Computed values

Within r²SCAN+rVV10, a-Ti–Nb–Si–O (21.4 at.% Ti, 8 at.% Nb, 2.6 at.% Si and 68 at.% O) (remark: a learned potential made the glass) is found to have an average Z*(Nb) of 6.20 e, an average Z*(O) of -2.53 e, an average Z*(Si) of 4.13 e and an average Z*(Ti) of 5.17 e. a-Si–Y–O–N (23.5 at.% Si, 15.1 at.% Y, 44.8 at.% O and 16.6 at.% N) was studied in r²SCAN+rVV10 (remark: a learned potential made the glass), where its average Z*(N) equals -2.37 e, its average Z*(O) equals -2.03 e, its average Z*(Si) equals 3.17 e and its average Z*(Y) equals 3.69 e.